Computed values

r2SCAN predicts that an interstitial O2 molecule in amorphous In-Ga-Zn oxide (In:Ga:Zn = 1:4:1) (remark: a learned potential made the glass; not checked against measurements, and a related check on crystals missed) has a standard deviation over sites beside voids of the effective correlation energy U of 0.47 eV.